First-principles data

- Ag4Mg8Ga3SbSe16 (P-4m2): HSEsol net magnetic moment μ 0.0 μB per atom
- BaCa8Y4Hf16Cu6Te12Se (P4/mmm): DFT-r2SCAN K_0 63 GPa